formula & space group & system & theory & remark & result \\
\hline
1,3-c-C6H8 adsorbate on Ir(100) & - & chd: 1,3-cyclohexadiene & detailed balance with unit sticking on rev-vdW-DF2 & this method missed its lab check on binding energies & log10 of the rate constant for desorption in s⁻¹ at 200 °C -13.0; log10 of the rate constant for desorption in s⁻¹ at 300 °C -7.6; log10 of the rate constant for desorption in s⁻¹ at 400 °C -3.8 \\
AlSb & - & O$_{Sb}$, 1×10²⁰ cm⁻³ defects in the +1 charge state, O displaced from the lattice site on relaxation, without phonon–carrier scattering & r2SCAN + T-matrix and Boltzmann transport & this method missed its lab check on dopants that give free carriers; the defect's scattering is probably a little low & lattice thermal conductivity reduction at 300 K 78 %; additional thermal resistivity at 300 K 55 m K/kW \\
elementary step AlH$_{3}$(N(CH$_{3}$)$_{3}$)(ads) → AlH$_{2}$(N(CH$_{3}$)$_{3}$)(ads) + H(ads) on Mo(110) bearing an I precoverage of 5.3 nm⁻² & - & supercell area of 1.12 nm² & harmonic transition-state theory on RPBE//rev-vdW-DF2 & may be too fast, as any rise to the separated fragments isn't counted & base-10 logarithm of the reaction probability per incident gas molecule at 300 °C, if not blocked by the layer 0.0 \\
interstitial H near the HfO$_{2}$/Si(001) interface & - & 0.1 Å into the amorphous HfO2 from interface 2, the lower (001) face of Si against HfO2, bonded to 2 Si at charge +1, bonded to 1 Si at charge -1 & TASK & one site in one model; shallow levels aren't counted & stable charge state at the Si VBM 1 e; charge state of lowest formation energy at the Si conduction band minimum -1 e \\
InGaZnO$_{4}$ (space group R3m) with 6.25% Pb substitution on the In sublattice (7.7×10²⁰ cm⁻³) & - & gallium and zinc occupying different crystal layers, neutral dopant superlattice, r2SCAN cell parameters of the undoped host, SOC excluded & TASK on r2SCAN geometries & not checked against measurements & doped-to-undoped conduction band velocity ratio at the filling level for one electron per dopant, corrected for supercell band folding 1; Bloch character of the unfolded conduction band at the filling level for one electron per dopant atom 84 %; Pb character of the CB (at E$_{F}$ for 1 e⁻ per dopant) 2.8 %; fraction of the conduction band on the replaced host atom prior to doping, at the filling level for one electron per dopant 1.7 % \\
subsurface interstitial N under the Pt(111) surface & - & the most weakly bound atom of an adsorbed layer of 10.6 N atoms/nm² (5 per cell), with the others left on the surface, most stable site 2.15 to 4.3 Å deep & r2SCAN+rVV10 on rescaled rev-vdW-DF2 geometries & the same calculation in rev-vdW-DF2 missed its lab check on pure metals; reference state: metastable, as a structure with two adatoms bonded lies lower & energy relative to adsorbed N -0.59 eV \\
monoclinic HfO$_{2}$ & P2$_{1}$/c & C$_{O}$–Ti$_{Hf}$ center, charge -1, spin 1/2, on the O site with 4 Hf at a mean 2.20 Å, about C1 symmetry, nucleus: C with 1 Ti at 1.98 Å and 3 Hf at 2.25 to 2.34 Å, part of the defect and with the most spin & DD-PBE0 on HSE06 geometries & this charge is never the stable one & ¹³C Fermi contact term a 32.8 MHz; b(¹³C) (where A∥ = a + 2b) 56.7 MHz; N↑ − N↓ in the atom's Voronoi cell 0.703 electrons \\
ScN & Fm-3m & in tension along [111], other stresses relaxed & r2SCAN & past the first instability in r2SCAN & length of the most stretched Sc–N bond at 25% tensile strain 2.436 Å; length of the most stretched Sc–N bond at 27.5% tensile strain 2.461 Å; length of the most stretched Sc–N bond at 30% tensile strain 2.486 Å; length of the most stretched Sc–N bond at 32.5% tensile strain 2.510 Å; length of the most stretched Sc–N bond at 35% tensile strain 2.534 Å; length of the most stretched Sc–N bond at 37.5% tensile strain 2.558 Å \\
amorphous gallium zinc oxide with an atomic Ga:Zn ratio of 1:1 & - & H atom (of a hydroxyl; nearest O at 0.976 and 2.13 Å; its O has Ga at 1.95 Å (which has 5 O), Zn at 2.07 Å (5 O)) at an O vacancy holding two H (charge +2; as one H on metal and a hydroxyl; the missing O was bonded to 2 Ga and 1 Zn; nearest metals Ga at 1.5 Å, Zn at 2.4 Å, Ga at 2.5 Å, Zn at 3.1 Å and Zn at 3.3 Å) & LAK on r2SCAN geometries & such values missed their lab check, which had only other elements; a learned potential made the glass & ²H C_Q 0.266 MHz; asymmetry parameter of the nuclear quadrupole interaction 0.07 \\
added Rh atom in a-CaMgSi$_{2}$O$_{6}$ & - & charge state q = -1, electron chemical potential at midgap, average over the cells' most stable sites & PBEsol on r2SCAN geometries & not checked against measurements; a learned potential made the glass & E$_{sol}$ (ref. bulk Rh) 3.57 eV; solution energy referenced to the isolated Rh atom -3.11 eV \\
amorphous In-Ga-Zn oxide (In:Ga:Zn = 5:1:3) & - & O atom (bonded to 1 In and 2 Zn; to 1 In and 3 Zn without the defect; 3.22 Å from the defect) at an O vacancy with one H 3.8 Å away (charge -1; as H on metal; the missing O was bonded to 1 Ga and 2 Zn; the metals nearest to the vacant site are In at 1.6 Å, In at 1.8 Å, Zn at 1.9 Å, Zn at 3.5 Å and In at 3.6 Å) & r2SCAN & such values missed their lab check; a learned potential made the glass; it may ionize in a larger cell; metals trap two of the electrons, and in HSE06 such forms are almost never as stable as charge +1; the sign means little, as η is near 1 & ¹⁷O quadrupole coupling constant (C_Q) 4.41 MHz; asymmetry parameter of the nuclear quadrupole interaction 0.95 \\
2×1-reconstructed Si$_{0.5}$Ge$_{0.5}$(100) with one H on each dimer atom, modified by H-to-F replacement at 6.5 per nm² & - & recoil ejection of F from the surface, F knocked outward at 0° to the surface normal, no atom higher, 1 F-Si bond to the substrate, 1.22 nm² supercell at 0 K & r2SCAN & Bader's method divides the host's own bonds unreliably & avg. Bader charge (bonded Si neighbors, pre-kick) 2.53 e \\
amorphous Y2Si2O7 & - & reaction Si-O + NH3 → Si-NH2 + H-O of one molecule with one Si-O bond, at one 1.64 Å bond picked as typical, with the attacked Si bonded to 4 O, and the leaving O to 2 Si and 1 Y at angles of 101° and 121° to the bond & PBE0-D3(BJ) on r2SCAN+rVV10 geometries & not checked against measurements; a learned potential made the glass; other bonds change too; the search is unsure in glasses with a metal; includes a lasting rearrangement of the glass & energy of the pre-reaction complex relative to the gas-phase molecule and the bare glass 2.00 eV \\
amorphous gallium zinc oxide with an atomic Ga:Zn ratio of 2:1 & - & O atom (bonded to 2 Ga and 1 Zn; 2.99 Å from the defect) at an O vacancy (charge 0; the missing O was bonded to 2 Ga and 2 Zn; nearest metals Ga at 1.6 Å, Ga at 1.8 Å, Zn at 2.5 Å, Zn at 2.6 Å and Zn at 2.8 Å) & r2SCAN & such values missed their lab check; a learned potential made the glass & ¹⁷O quadrupole coupling constant (C_Q) 5.76 MHz; asymmetry parameter of the nuclear quadrupole interaction 0.26 \\
amorphous In-Ga-Zn oxide (In:Ga:Zn = 2:3:1) & - & O atom (bonded to 3 In; 3.86 Å from the defect) at an O vacancy holding two H (charge 0; as two H on metals; the missing O was bonded to 1 In and 2 Ga; nearest metals Ga at 2.0 Å, In at 2.1 Å, Ga at 2.5 Å, In at 3.0 Å and Ga at 3.4 Å) & r2SCAN & not checked against measurements; a learned potential made the glass; with the core hole its sign may differ & O 1s XPS binding energy shift (initial-state approximation) referenced to the mean of all O sites in the defect-free film -0.39 eV; initial-state oxygen 1s core-electron binding energy minus that of the same atom without the defect 0.02 eV \\
hydroxylated α-Al$_{2}$O$_{3}$(0001) slab carrying 15.3 bridging OH groups per square nanometer of surface & - & C atom (in a molecule with no bond to the surface; bonded to 3 C and Pt) of intact adsorbed Pt(MeCp)Me3, surface coverage 0.73 nm⁻² & HSE06 ΔSCF on r2SCAN+rVV10 geometries & its lab check passed, but had no case like this & C 1s binding energy (referenced to the vacuum level of the adsorbate-free surface, calibrated to one measured line) 289.81 eV \\